DFT results

CaCs2Cl3F (Immm) by r2SCAN+rVV10 → Bader partial charge averaged over Cs sites 0.86 e, Bader partial charge averaged over Ca sites 1.62 e, Bader partial charge averaged over Cl sites -0.83 e, Bader partial charge averaged over F sites -0.86 e